Simulation summary

Calculations on S trapped at a vacancy of Si in TaSi2 (P6222) (S next to 5 Ta and 7 Si) with r2SCAN+rVV10 on rescaled r2SCAN geometries (remark: not checked against measurements) yield a binding energy of interstitial sulfur to the vacancy excluding ZPE (positive for attraction) of 6.32 eV and a trapping energy of interstitial sulfur at the vacancy (positive if trapping is favourable, including r2SCAN zero-point energy) of 6.33 eV. With PBEsol on rescaled r2SCAN geometries, we obtain for S at a vacancy trap on the V sublattice of vanadium disilicide (P6_222) (S next to 6 Si and 1 V) (remark: not checked against measurements) a binding energy of interstitial sulfur to the vacancy excluding ZPE (positive for attraction) of 3.82 eV and a trapping energy of interstitial sulfur at the vacancy (positive if trapping is favourable, including r2SCAN zero-point energy) of 3.83 eV. Calculations on one S atom captured by the Mo monovacancy in molybdenum disilicide (I4/mmm) (S next to 5 Si) with r2SCAN+rVV10 on rescaled r2SCAN geometries (remark: not checked against measurements) yield a binding energy of interstitial sulfur to the vacancy excluding ZPE (positive for attraction) of 4.85 eV and a trapping energy of interstitial sulfur at the vacancy (positive if trapping is favourable, including r2SCAN zero-point energy) of 4.88 eV.